formula; space group; case; functional; remark; result
CaFe2Ni3; P6/mmm; -; DFT-PBEsol; -; "density of states within about 0.4 eV of the Fermi level 0.827 states/eV per atom; spin polarisation near the Fermi level -61.17 %; largest spin moment on one atom 2.665 μB"
monoclinic CuPdTe₄; P2/m; -; rSCAN; -; density of states within about 0.4 eV of the Fermi level 0.502 states/eV per atom
IrFe2Co2Ni; P2; 1 + 1 superlattice; DFT-PBEsol; -; "density of states within about 0.4 eV of the Fermi level 1.347 states/eV per atom; spin polarisation near the Fermi level -3.54 %; largest spin moment on one atom 2.425 μB"
orthorhombic Co₂WMoTi₂Nb₂; Pma2; 2 + 2 superlattice; DFT-r2SCAN; -; density of states within about 0.4 eV of the Fermi level 0.850 states/eV per atom
trigonal Hf₆Ge₂N; P-31m; -; rev-vdW-DF2; -; density of states within about 0.4 eV of the Fermi level 0.744 states/eV per atom
orthorhombic PtRuV₂; Pmmm; 3 + 3 superlattice; DFT-PBEsol; -; density of states within about 0.4 eV of the Fermi level 1.110 states/eV per atom
orthorhombic PtNiMo₂; Pmm2; 1 + 1 superlattice; TM; -; density of states within about 0.4 eV of the Fermi level 0.758 states/eV per atom
orthorhombic RuN₂; Pnnm; -; DFT-r2SCAN; -; "density of states within about 0.4 eV of the Fermi level 0.437 states/eV per atom; shear modulus (Hill average) 179.5 GPa; Young's modulus (Hill average) 451.4 GPa; Poisson's ratio (Hill average) 0.257; longitudinal speed of sound in a polycrystal 8.309 km/s; transverse speed of sound in a polycrystal 4.749 km/s"
trigonal ordered IrSn₀.₅Ge₀.₅; P-3m1; 2 + 2 superlattice; DFT-r2SCAN; -; density of states within about 0.4 eV of the Fermi level 0.376 states/eV per atom
tetragonal AlInZrTa; P4mm; -; DFT-HSE06; -; density of states within about 0.4 eV of the Fermi level 0.400 states/eV per atom
CdHgS2; P4/nmm; 2 + 2 superlattice; AM05; -; density of states within about 0.4 eV of the Fermi level 0.322 states/eV per atom
hexagonal ordered Ba₀.₅Ca₀.₅Si₂; P6/mmm; 1 + 1 superlattice; rSCAN; -; density of states within about 0.4 eV of the Fermi level 0.470 states/eV per atom
Zr8TeSe2S; Cm; 1 + 1 superlattice; optPBE-vdW; -; density of states within about 0.4 eV of the Fermi level 0.593 states/eV per atom
orthorhombic Mg₄ZnSiAl₄; Pmmm; 1 + 1 superlattice; DFT-PBEsol; doubtful; density of states within about 0.4 eV of the Fermi level 0.374 states/eV per atom
tetragonal Mo₂B; -; -; DFT (LDA); -; density of states within about 0.4 eV of the Fermi level 0.659 states/eV per atom
orthorhombic Zn₂Au₂CaSr; Pmc2₁; 1 + 1 superlattice; DFT-HSE06; -; density of states within about 0.4 eV of the Fermi level 0.467 states/eV per atom
tetragonal Mn₂HfAs₂; I4/mmm; -; revTPSS; -; density of states within about 0.4 eV of the Fermi level 0.821 states/eV per atom
cubic InS; Fm-3m; -; DFT-r2SCAN; -; density of states within about 0.4 eV of the Fermi level 0.418 states/eV per atom
trigonal NbZrC; P-3m1; 2 + 2 superlattice; DFT-r2SCAN; -; density of states within about 0.4 eV of the Fermi level 0.678 states/eV per atom
orthorhombic TaTi₃; Pmmn; -; DFT (LDA); -; density of states within about 0.4 eV of the Fermi level 1.397 states/eV per atom
monoclinic GaIr₂Ge; P2₁/c; 2 + 2 superlattice; DFT-PBEsol; -; density of states within about 0.4 eV of the Fermi level 0.312 states/eV per atom
Mo2B3; Cmcm; -; DFT-PBEsol; -; density of states within about 0.4 eV of the Fermi level 0.424 states/eV per atom
tetragonal GaHf₄Ge; P4/mbm; 2 + 2 superlattice; DFT-PBEsol; doubtful; density of states within about 0.4 eV of the Fermi level 0.747 states/eV per atom
tetragonal PbSnCa₂AsP; P4mm; 1 + 1 superlattice; DFT-HSE06; -; "density of states within about 0.4 eV of the Fermi level 0.191 states/eV per atom; shear modulus (Hill average) 25.42 GPa; Young's modulus (Hill average) 64.20 GPa; elastic constant C11 77.24 GPa; elastic constant C12 50.93 GPa; elastic constant C13 17.03 GPa"
MoCoIr2; P4/mmm; -; DFT-PBEsol; -; "density of states within about 0.4 eV of the Fermi level 0.967 states/eV per atom; shear modulus (Hill average) 192.2 GPa; Young's modulus (Hill average) 484.9 GPa; elastic constant C11 541.7 GPa; elastic constant C12 237.4 GPa; elastic constant C13 239.4 GPa"
orthorhombic PtYSi₂; Cmcm; -; DFT-r2SCAN; -; density of states within about 0.4 eV of the Fermi level 0.296 states/eV per atom
cubic RhCoNb₆; Pm-3; 1 + 1 superlattice; DFT (LDA); -; density of states within about 0.4 eV of the Fermi level 0.997 states/eV per atom
rhombohedral Mo₂TiTaNb₃; R3m; 1 + 1 superlattice; HISS; -; density of states within about 0.4 eV of the Fermi level 0.756 states/eV per atom
MoFePt2; P4/mmm; -; mBEEF; -; "density of states within about 0.4 eV of the Fermi level 0.564 states/eV per atom; spin polarisation near the Fermi level -22.83 %; largest spin moment on one atom 3.212 μB"
orthorhombic SnGaHf₄; Pbcm; 2 + 2 superlattice; DFT-r2SCAN; -; density of states within about 0.4 eV of the Fermi level 0.685 states/eV per atom
BaFeCoP2; I-4m2; -; SOGGA; -; density of states within about 0.4 eV of the Fermi level 0.535 states/eV per atom
orthorhombic ordered YSi₀.₅Ge₀.₅; Amm2; 1 + 1 superlattice; mBEEF; -; density of states within about 0.4 eV of the Fermi level 0.478 states/eV per atom